Hf₂Au₆Ga (C2/m, monoclinic) / r2SCAN / hafnium 5d density of states at the Fermi energy per eV per hafnium atom: 0.51 / gold 5d density of states at the Fermi energy per eV per gold atom: 0.053 / gallium 4s density of states at the Fermi energy per eV per gallium atom: 0.10 / gallium 4p density of states at the Fermi energy per eV per gallium atom: 0.15
Hg₃Ga₄I₄ (C2/m, monoclinic) / r2SCAN+rVV10 / Fermi-level density of states g(EF) in the presence of SOC: 0.03 per eV per atom
Y₂PdGa (P2₁/m, monoclinic) / r2SCAN / R at λ = 450 nm: 41 % / R at λ = 550 nm: 53 % / R at λ = 633 nm: 59 % / R at λ = 650 nm: 60 %
PtTeICl (P2₁/m, monoclinic) / r2SCAN+rVV10 / m*_DOS,h: 0.61 m0 / valence-band effective DOS at room temperature: 1.2e+19 per cm³ / energy separation ΔE to the next valence band: 0.52 eV